Task: estimate the HSE06-D3(BJ) on r²SCAN+rVV10 geometries result for a single HfS₂ sheet placed on a single polar sheet of CuGaP₂Se₆ (√3×√3 on 1×1, rotated 30°, polar layer strained to match, dipole switched from pointing away from HfS₂ to pointing toward it) (remark: not checked against measurements; probably too large, from the D3 term).
Answer: area-normalised change in total energy -2.80 meV/Å²